DFT results

r²SCAN+rVV10 predicts that the etch step (*CH2)Si(CH3)3 + H2O(g) → *CH3 + Si(CH3)3(OH)(g) (H2O breaking the last Si-C back bond) on α-cristobalite SiO2(101) with 4.9 single silanols per nm² (1.63 nm² cell) has a new C-H bond length in the product of 1.09 angstrom.